Calculations on the elementary step HCOOH* ⟶ COOH* + H* on a Ru(10-15) surface precovered with 4-isopropyltoluene at 0.6 nm⁻² (1.69 nm² cell, cymene: p-cymene) with RPBE//rev-vdW-DF2 (remark: the search may have missed a lower arrangement of the layer; any barrier to entering the layer is left out) yield a transition-state energy relative to the gas-phase reactant of -0.14 eV.

Calculations on Mn on Ga's site next to a vacancy of N in wurtzite GaN (P63mc) (charge +2, spin 3/2, about Cs symmetry, nucleus: Mn with 3 N at 1.90 to 1.91 Å, part of the defect and with the most spin) with r²SCAN on HSE06 geometries (remark: transition-metal guests' couplings missed their lab check; may be spin-contaminated; the orbital term is left out, and may be large) yield a ⁵⁵Mn isotropic hyperfine coupling constant of 35.6 MHz and a ⁵⁵Mn dipolar HFC constant (A∥ − A_iso)/2 of -17.6 MHz.

Calculations on a 4-atom Al cluster on α-cristobalite SiO2(101) with 2.4 OSiMe3 and 2.4 OH per nm² (unreacted with the surface) with HSE06+D3(BJ)//r²SCAN+rVV10 (remark: the same calculation in r2SCAN+rVV10 missed its lab check; may include a change of the surface itself; an atom lies within the surface; rests on an intact structure that is metastable against reacting with the surface; the flat form isn't level) yield an E(heaped or upright) − E(flat-lying) of -0.74 eV.

With DFT (r2SCAN), we obtain for an O atom (bonded to 2 Ga and 2 Zn; 2.84 Å from the defect) at an O vacancy holding two H (charge 0; as two H on metals; the missing O was bonded to 2 Ga and 1 Zn; nearest metals Zn at 1.7 Å, Ga at 2.3 Å, Ga at 2.3 Å, Zn at 3.4 Å and Ga at 3.4 Å) in amorphous gallium-zinc oxide (1:2 Ga:Zn) (remark: such values missed their lab check; a learned potential made the glass) a ¹⁷O NMR quadrupolar coupling parameter C_Q of 2.42 MHz and a quadrupolar asymmetry parameter ηQ of 0.48.

Calculations on As on Si's site next to Se on Si's site in diamond cubic Si (Fd-3m) (charge 0, spin 1/2, about C3v symmetry, nucleus: Si with 3 Si at 2.33 to 2.34 Å and 1 Se at 2.41 Å, with the most spin, mean of 3 alike) with PBEsol on HSE06 geometries (remark: probably depends on the cell's size; the isotropic part lacks core polarization) yield an isotropic part of the ²⁹Si hyperfine tensor of -17.0 MHz and a ²⁹Si anisotropic HFCC A_aniso (A∥ = A_iso + 2A_aniso) of -9.11 MHz.

Calculations on intragranular diffusion of Sb in bulk Rh with DFT (r2SCAN) (remark: this method missed its lab check) yield a Q = E_f + Em (E_f = 0 if no defect must form) of 3.36 eV.

Calculations on dissociation of adsorbed SiH4 into SiH3* and H* on the Ru/Si-terminated (110) surface of CsCl-type RuSi at a Cl precoverage of 8.2 nm⁻² (surface cell area 0.97 nm²) with RPBE//rev-vdW-DF2 (remark: the layer has a lower arrangement that the search missed; the surface itself rearranges; the layer rearranges into a higher form than its reference, and a lower one may exist; the search may have missed a lower arrangement of the layer; any barrier to entering the layer is left out) yield a transition-state energy relative to the gas-phase reactant of 0.73 eV.

Calculations on interstitial helium diffusion in TiSi (Pnma) (parallel to [010], where diffusion is fastest) with PBEsol + harmonic transition-state theory on rescaled r²SCAN geometries and vibrations (remark: not checked against measurements) yield a log10 of the diffusion coefficient in m²/s at 100 °C of -11.7, a log10 of the diffusion coefficient in m²/s at 400 °C of -9.6, a log10 of the diffusion coefficient in m²/s at 800 °C of -8.7, an effective activation energy of diffusivity, −kB d(ln D)/d(1/T), at 400 °C of 0.34 eV and a base-10 logarithm of the Arrhenius prefactor for diffusion in m²/s at 400 °C of -7.0.

Calculations on La-doped ZnO (P63mc, 1.39% of Zn sites substituted, 5.9×10²⁰ cm⁻³) (neutral dopants on a regular lattice, r2SCAN cell of the dopant-free crystal, SOC off) with TASK on r²SCAN geometries (remark: the same calculation in HSE06 missed its lab check) yield a c-axis optical effective mass of the undoped host at the same electron density in the rigid-band approximation of 0.386 mₑ and a rigid-band optical mass m*_opt perpendicular to c of the undoped crystal at matched electron density of 0.404 mₑ.

Calculations on an In atom (bonded to 6 O; 3.67 Å from the defect) (the higher in coupling of 2 such) at an O vacancy with one H 2.7 Å away (charge -1; as H on metal; the missing O was bonded to 2 In and 1 Ga; the metals nearest to the vacant site are In at 1.5 Å, Ga at 1.7 Å, In at 2.9 Å, Zn at 3.2 Å and In at 3.3 Å) in amorphous In-Ga-Zn-O (In:Ga:Zn = 3:1:1) with DFT (r2SCAN) (remark: such values missed their lab check, which had only other elements; a learned potential made the glass; metals trap two of the electrons, and in HSE06 such forms are almost never as stable as charge +1; includes a lasting rearrangement of the glass) yield a quadrupole coupling constant C_Q of ¹¹⁵In of 240 MHz and a quadrupolar asymmetry parameter ηQ of 0.69.

Calculations on the C_O defect in hexagonal La2O3 (P-3m1) (charge 0, spin 1, on the O site with 6 La at a mean 2.73 Å, about C2h symmetry, nucleus: La with 6 O at 2.34 to 2.74 Å and 1 C at 2.80 Å, 2.8 Å from the atom with the most spin, mean of 2 alike) with PBEsol on HSE06 geometries (remark: the isotropic part lacks core polarization) yield a ¹³⁹La isotropic hyperfine coupling constant of 8.78 MHz and a b(¹³⁹La) (A∥ = a_iso + 2b) of 8.29 MHz.

Calculations on the reaction W(CH3)* → W* + CH3* on Si-terminated tetragonal WSi2(112) precovered with 14.5 Si per nm² (surface cell area 1.24 nm²) with rev-vdW-DF2 (remark: the search may have missed a lower arrangement of the layer) yield a d(W–C) at the transition state for the bond being cleaved of 2.38 Å, a TS imaginary mode frequency with a frozen slab (absolute value) of 93 cm⁻¹, a net charge on the adsorbate at the saddle point (Bader partitioning) of -0.13 e and a ZPVE correction to the forward barrier height of 0.00 eV.

With hybrid DFT (HSE06), we obtain for the Mg_Si-P_C complex in 4H-SiC (4H polytype, charge 0, spin 1/2, on the quasi-cubic site of C and the quasi-cubic site of Si, about Cs symmetry, nucleus: P with 3 Si at 2.13 to 2.15 Å and 1 Mg at 2.34 Å, part of the defect, 3.22 Å from the atom with the most spin) (remark: rough, as it's sensitive to the k-mesh; the isotropic part lacks core polarization) a weakest principal phosphorus-31 hyperfine coupling of 42.6 MHz, an intermediate-magnitude principal value of the ³¹P hyperfine tensor of 43.9 MHz and a ³¹P HFC Azz (principal value of largest magnitude) of 87.0 MHz.

Calculations on the reaction Ir(cod)(Cp)* → Ir(cyclo[CCH2CH2CHCHCH2CH2CH])(Cp)* + H* on Ir(111) precovered with 1.2 (Cp) per nm² (1.61 nm² cell, cod: 1,5-cyclooctadiene) with optB88-vdW//rev-vdW-DF2 (remark: the same calculation in rev-vdW-DF2 missed its lab check on clean surfaces' barriers; any barrier to entering the layer is left out) yield a transition-state energy relative to the gas-phase reactant of -0.45 eV.

Calculations on an O atom (neighbours Ga at 1.81 Å (which has 4 O), Ga at 1.81 Å (4 O), Zn at 2.07 Å (4 O); 3.29 Å from the defect) at an O vacancy (charge +2; the missing O was bonded to 2 Ga and 1 Zn; nearest metals Ga at 1.6 Å, Ga at 2.0 Å, Zn at 2.0 Å, Zn at 3.0 Å and Zn at 3.4 Å) in amorphous Ga-Zn oxide (Ga:Zn = 1:1) (1 eV broadening, energy scale calibrated to ZnO's measured peak) with r²SCAN with a full core hole (remark: not checked against measurements; a learned potential made the glass; includes a lasting rearrangement of the glass) yield an O K-edge XAS peak cross-section (1st of 2 peaks) of 1.19 Mb and an absolute height of the 2nd of 2 peaks in the oxygen K-edge absorption spectrum of 0.44 Mb.

Calculations on the Tc_In defect in c-In2O3 (charge +3, spin 1/2, on the In site with 6 O at a mean 2.19 Å, about C2 symmetry, nucleus: In with 5 O at 2.08 to 2.20 Å, 3.48 Å from the atom with the most spin, mean of 2 alike) with PBEsol on HSE06 geometries (remark: the sign means little, as η is near 1) yield a CQ(¹¹⁵In) of 79.1 MHz.